First-principles data

| compound | space group | system | theory | remark | result |
|---|---|---|---|---|---|
| amorphous InGaZnO4 with 6.9 OH per nm² | - | Ru atom (in a molecule with no bond to the surface; bonded to 10 C) of intact adsorbed Ru(EtCp)2, coverage 0.86 per nm² | r²SCAN ΔSCF on r²SCAN+rVV10 geometries | not checked against measurements; one small patch, and a learned potential made the glass; the surface is metastable, as it has a lower form; less sure for a transition metal in a compound | core-level Ru 3d5/2 binding-energy shift (relative to Ru bonded to 10 C in gaseous Ru(EtCp)2) -0.30 eV; initial-state part of the Ru 3d5/2 shift (relative to Ru bonded to 10 C in gaseous Ru(EtCp)2) 0.54 eV; final-state (screening) part of the Ru 3d5/2 shift (relative to Ru bonded to 10 C in gaseous Ru(EtCp)2) -0.84 eV |
| free-standing (001) slab of polar orthorhombic (Pca21) ZrO₂ with 6 cation layers | - | polar axis c, with 4 H2O taken up on each face and 1 × (H⁺ taken off on the positive face and H⁺ added on the negative face) per 27 Å² cell | HSE06 on r²SCAN+rVV10 geometries | not checked against measurements; some molecules are loosely bound and turn easily; sensitive to the arrangement of H; the k-mesh can miss a band edge | electron affinity (from the bulk band edge, polarization's positive face) 1.86 eV; electron affinity (from the bulk band edge, polarization's negative face) 1.97 eV |
| amorphous In-Ga oxide (In:Ga = 1:5) | - | O atom (bonded to 1 In and 2 Ga at 1.84 to 2.13 Å), defect-free, quenched sample 2 | r²SCAN with semicore states | such values missed their lab check; a learned potential made the glass | quadrupole coupling C_Q of ¹⁷O 5.42 MHz |
| rearranged bare (010)-oriented beta-Ga₂O₃ surface that has adsorbed 7.3 × 10¹⁴ HBr molecules/cm² | - | 1.37 nm² cell | r²SCAN+rVV10 | a rebuilt layer, which a real surface needn't reach | mean Bader charge before the modification (surface Ga bonded to 1 Br of the added atoms) 1.93 e; mean Bader charge after the modification (surface Ga bonded to 1 Br of the added atoms) 1.84 e; mean length of the intact back bonds to O before the modification (surface Ga bonded to 1 Br of the added atoms) 1.989 Å; mean length of the intact back bonds to O after the modification (surface Ga bonded to 1 Br of the added atoms) 1.925 Å |
| Mo (110), bare | - | MoCl5 adsorbed on a full inhibitor layer of acetylacetone (enol) (bound by Hacac → C5H7O2* + ½ H2; 3.3 per nm²), 1.54 nm² cell | transition-state theory on r²SCAN+rVV10 | not checked against measurements; each molecule is taken to wait as the bound ion; the adsorbed precursor is ionized, so this holds only at about one per cell; with estimated vibrations | Arrhenius activation energy of molecular desorption (400 °C) 1.78 eV; log10 of the prefactor of molecular desorption in s⁻¹ (400 °C) 16.8; log10 of the rate constant of molecular desorption in s⁻¹ (250 °C) -0.3; log10 of the rate constant of molecular desorption in s⁻¹ (400 °C) 3.5; log10 of the rate constant of molecular desorption in s⁻¹ (550 °C) 5.9 |
| Al₂O₃(0001) (α phase, fluorinated, bridging F: 15.3 nm⁻²) | - | surface F atom (bonded to N of the adsorbate; 1.5 Å above the adsorbate-free surface's top heavy atom) beside reacted NH (turned into FHN (with F from the slab, on Al)), coverage 0.73 per nm² | PBEsol ΔSCF on r²SCAN+rVV10 geometries | its lab check passed, but had no case like this; other products may be lower | core-level F 1s binding energy (from the vacuum level of the adsorbate-free surface, calibrated to one measured line) 692.56 eV |
| Ta (elemental tantalum) | #229 | freestanding 0.5 nm thick membrane with (100) surface orientation, made, 3 atomic layers, 300 K, current along [001], by projection on atomic spheres | r2SCAN meta-GGA | - | share of the ballistic conductance (layer 1 from the top) 36.9 %; share of the ballistic conductance (layer 2 from the top) 26.1 % |
| gaseous BF3 | - | name: boron trifluoride | ωB97M-V//ωB97X-D3(BJ) | - | change in the cation's energy on relaxing from the neutral's geometry -0.26 eV |
| methylated amorphous SiO₂ with 2.8 × 10¹⁴ Si-CH₃/cm² and 1.4 × 10¹⁴ OH/cm² (SiOCH model) | - | methanesulfonic acid adsorbed, 1.45 nm² cell, gas at 10 Pa | transition-state theory on ωB97M-V//r²SCAN+rVV10 | not checked against measurements; one patch of a glass that a learned potential made; the slab may have a lower form | log10 of the equilibrium fractional coverage by the intact molecule, ignoring reactions (250 °C) -4.7 |
| CoGa₃ | #136 | r2SCAN structure | r²SCAN with spin–orbit coupling | - | ballistic conductance per area (across the (001) plane) 0.238 ×10¹⁵ S/m²; ballistic conductance per area (across the (100) plane) 0.217 ×10¹⁵ S/m²; ballistic conductance per area (across the (110) plane) 0.204 ×10¹⁵ S/m²; ballistic conductance per area (across the (101) plane) 0.216 ×10¹⁵ S/m²; ballistic conductance per area (across the (111) plane) 0.217 ×10¹⁵ S/m² |
| one CO molecule on free-standing graphene with a six-atom hole (one ring) whose 6 rim atoms are replaced by N | - | - | RPBE-D3(0) on r²SCAN+rVV10 geometries | r2SCAN+rVV10 missed its lab check on the few such cases measured; one such state, which may not be the lowest | energy relative to the free gas (chemisorbed) 0.482 eV |
| freestanding (101)-oriented rutile TiO₂ (P42/mnm) film 6 cation layers thick | - | 2×1 cell, with 2 NH3 taken up on each face per 50 Å² cell | one-shot HSE06 on r²SCAN+rVV10 orbitals and geometries | not checked against measurements; sensitive to the arrangement of H; one-shot gaps come out too wide in this compound; the k-mesh can miss a band edge | electron affinity (from the bulk band edge, mean of both faces) 1.51 eV |
| gas-phase abstraction Ru(dmbd)(CO)3 + OH → Ru(CH3C(CH2)C(CH2)CH2)(CO)3 + H2O | - | dmbd: 2,3-dimethylbutadiene | PBE0-D3(BJ)//ωB97X-D3(BJ) | the same calculation in ωB97M-V missed its lab check on activation energies | activation enthalpy at 298 K (from separated reactants, doublet path) -17.4 kJ/mol |
| the gas-phase dissociative electron attachment e⁻ + InF(OH) → InF + OH⁻ | - | - | r²SCAN-D4//ωB97X-D3(BJ) | not checked against measurements | thermochemical threshold energy at 0 K 0.02 eV |
| gaseous SnF(NH2)2 | - | name: diamidofluorotin | r²SCAN-D4//ωB97X-D3(BJ) | not checked against measurements | vertical ionization energy 8.28 eV; adiabatic ionization energy 7.74 eV; vertical electron affinity 1.68 eV; adiabatic electron affinity 2.38 eV; anion vertical detachment energy 2.96 eV |
| aqueous cleavage of the Ti-N bond of Ti(OOH)(OH)2-NHTi(OH)3 (a cluster model of titanium nitride in peroxide) by F⁻ | - | 3 further explicit waters, etchant at 1 mol/L, a path on which the metal first binds the new group | LC-ωPBE-D3(BJ)/SMD//B3LYP-D4 | this method missed its lab check; the metal has fewer neighbors than in many solids, so may react far more easily than its film; the metal may hold too few waters; ωB97M-V's barriers on metals are below measured ones; forms with a further bridge, which can be much lower, were left out | Gibbs energy barrier at 25 °C (largest rise from the reactants or any minimum reached first) 36.4 kJ/mol; log10 of the Eyring rate per bond in s⁻¹ (25 °C, 1 mol/L of etchant) 6.4 |
| amorphous Si₃N₄ film surface with NH₂ and NH site densities of 4.3 and 4.3 nm⁻², respectively | - | benzoic acid adsorbed, 1.16 nm² cell | transition-state theory on r²SCAN+rVV10 | not checked against measurements; one patch of a glass that a learned potential made; the slab has a lower form | Arrhenius activation energy of molecular desorption (250 °C) 1.13 eV; log10 of the prefactor of molecular desorption in s⁻¹ (250 °C) 18.3; log10 of the rate constant of molecular desorption in s⁻¹ (150 °C) 4.8; log10 of the rate constant of molecular desorption in s⁻¹ (250 °C) 7.4; log10 of the rate constant of molecular desorption in s⁻¹ (350 °C) 9.1; log10 of the rate constant of molecular desorption in s⁻¹ (450 °C) 10.4 |
| an O vacancy near the interface of amorphous HfO2 on amorphous In3GaZn2O8 | - | 2.8 Å into the amorphous In3GaZn2O8 from interface 2, total charge +1, reaction: H in the O vacancy → the vacancy + H on a nearby anion | HSE06 + transition-state theory with a kT/h prefactor | one path at one site in one model; the reactants have a lower arrangement; not checked against measurements | log10 of the zero-point-corrected forward rate per second (at 125 °C) -0.9; log10 of the zero-point-corrected forward rate per second (at 400 °C) 4.9 |
| reaction Ru(cyclo[C(C(CH3)2)CHCHC(CH3)CHCH])* → Ru* + cyclo[C(C(CH3)2)CHCHC(CH3)CHCH]* on Ru(0001) | - | - | rev-vdW-DF2 | this method puts whole depositions too far uphill | reaction energy (each species adsorbed separately) -0.47 eV |
| tetragonal (P42/nmc) Hf0.5Zr0.5O2 with Er on 18.8% of the cation sites and compensating vacancies on 4.69% of the O sites | - | stress-free, one quasi-random Hf13Zr13Er6O61 cell | r²SCAN+rVV10 | the tetragonal cell is distorted, and is tetragonal only on average; nearer to cubic than to tetragonal | effective coordination number of Er 7.3; mean bond length of Er 2.314 Å; effective coordination number of Hf 6.8; mean bond length of Hf 2.137 Å; effective coordination number of Zr 6.8; mean bond length of Zr 2.156 Å |
| bare Cu(111) | - | C atom (bonded to 3 H and C; one of 3 alike) of intact adsorbed tBuCOOH, coverage 1.14 per nm² | r²SCAN ΔSCF on r²SCAN+rVV10 geometries | its lab check passed, but had no case like this; the hole is probably overscreened in this small cell | core-level C 1s binding energy (from the Fermi level, calibrated to one measured line) 285.09 eV |
| 180° polarization domain wall on (10-10) in wurtzite-structure Al₀.₆₆₇Sc₀.₁₆₇Ga₀.₁₆₇N | - | the zigzag inversion boundary IDB*, one random arrangement of 216 sites | r²SCAN on r²SCAN+rVV10 geometries | not checked against measurements | wall energy 206 mJ/m²; mean barrier for the wall to move one step, held flat 454 mJ/m² |
| Si (elemental silicon) | - | H at an interstitial site next to C at an interstitial site, charge 0, spin 1/2, about C1 symmetry, nucleus: Si with 4 Si at 2.36 to 2.43 Å, 5.69 Å from the atom with the most spin | HSE06 hybrid DFT | - | net spin on the atom (in its Voronoi cell) 0.044 electrons; net s spin on the atom (in its PAW sphere) 0.008 electrons; net p spin on the atom (in its PAW sphere) 0.015 electrons |
| prereaction complex for gas-phase formation of Cu(NH₂NH) and HI from CuI and N₂H₄ by protonolysis | - | singlet | PBE0-D3(BJ)//ωB97X-D3(BJ) | not checked against measurements | enthalpy at 298 K relative to the separated reactants -147.0 kJ/mol |
| metathesis reaction Al(CH₃)₂Cl + SiH₂Cl₂ → Al(CH₃)Cl₂ + SiH₂ClCH₃ in the gas phase | - | - | PW6B95-D3(BJ)//ωB97X-D3(BJ) | not checked against measurements | reaction enthalpy at 298 K -68.9 kJ/mol |
| SiF2I adsorbed on Si-terminated ZrSi2(021) (axes c < a < b) | - | - | r²SCAN+rVV10//rev-vdW-DF2 | the same calculation in rev-vdW-DF2 missed its lab check | formation energy (against HF(g), SiH4(g), HI(g) and H2(g)) -4.46 eV |
| amorphous In-Ga-Zn-O (In:Ga:Zn = 1:4:1) | - | Ga atom (bonded to 4 O at 1.84 to 1.90 Å), defect-free, quenched sample 1 | LAK on r²SCAN geometries | such values missed their lab check; a learned potential made the glass; the sign means little, as η is near 1 | quadrupole coupling C_Q of ⁷¹Ga -15.5 MHz |
| TiN(100) (clean surface) | - | bis(ethylcyclopentadienyl)ruthenium adsorbed on a full inhibitor layer of butyltrihydroxysilane (bound by Si(nBu)(OH)3 → SiC4H11O3* + ½ H2; 5.6 per nm²), 1.78 nm² cell, gas at 10 Pa | transition-state theory on optB88-vdW//r²SCAN+rVV10 | not checked against measurements; its electronic state is in doubt; with estimated vibrations | log10 of the equilibrium fractional coverage by the intact molecule, ignoring reactions (250 °C) -8.9 |
| the gas-phase reaction SiH4 → SiH2 + H2 | - | - | ωB97M-V//PBE0-D3(BJ) | this method missed its lab check on main-group barriers; the saddle lies below the separated products | activation enthalpy at 298 K (one step) 233.6 kJ/mol |
| elementary step Al(C₂H₅)₃* → Al(C₂H₅)₂* + C₂H₅* on the Al/Ni termination of NiAl(110) in the presence of 22.4 preadsorbed Ni atoms/nm² | - | 0.94 nm² cell | rev-vdW-DF2 | this method missed its lab check on clean surfaces' barriers; the surface itself rearranges; the program warned about an electronic state; the layer rearranges into a lower form than its reference; no saddle was found on the path; a reactant or product has no intact minimum; further bonds break past the saddle | energy of the proposed path's top relative to the gas-phase reactant -2.73 eV; energy of the proposed path's top less that on the clean surface, both relative to the gas -1.75 eV |
| NH₂- and H-covered AlN(10-10), each outermost Al bearing one NH₂ and each outermost N one H | - | reaction N-H* + N-Hf(NH2)3* → (N)2Hf(NH2)2* + NH3 (condensation; following N-H* + HfCl4 → N-HfCl3* + HCl and then N-HfCl3* + NH3 → N-HfCl2(NH2)* + HCl and then N-HfCl2(NH2)* + NH3 → N-HfCl(NH2)2* + HCl and then N-HfCl(NH2)2* + NH3 → N-Hf(NH2)3* + HCl; the grafted Hf is bonded to one NH and one NH2 of the surface), 0.93 nm² cell | r²SCAN+rVV10 | not checked against measurements | activation barrier 0.49 eV; reverse barrier (from the adsorbed products) 0.25 eV; overall barrier (largest rise from any state to a later one, desorption included) 1.50 eV |
| CH₂CHCHCCH₂(ads) on PtSi(011) (b < a < c setting) with outermost Si layer | - | - | rev-vdW-DF2 | this method missed its lab check | adsorption energy (negative if bound) -2.92 eV; formation energy (against CH4(g) and H2(g)) 4.27 eV |